Calculated properties

* La₂SnSi₃Sb₂ in #69: PET-OMat-S (machine-learned potential) (remark: doubtful: the cell and its end members may not have kept one structure) energy of mixing from LaSn2Sb and LaSi2Sb in the P4/mmm structure 35.76 meV/atom
* VMo in #123, 3 + 3 superlattice: HISS theoretical band gap 0.00 eV
* MgYCu2 in P4/mmm, on the lattice of MgScCu2: PBEsol density of states within about 0.2 eV of the Fermi level 0.526 states/eV per atom, mean Fermi velocity 5.735 10⁵ m/s, Drude plasma energy (mean over directions) 5.899 eV, Drude plasma energy (in the basal plane) 5.818 eV, Drude plasma energy (along c) 6.058 eV, resistivity times mean free path, ρλ (mean over directions) 9.886 10⁻¹⁶ Ω m²
* Pb₄Cd₂Se₅Te in #164, -0.75% biaxial strain in the (0001) plane: DSH theoretical smallest direct gap 0.777 eV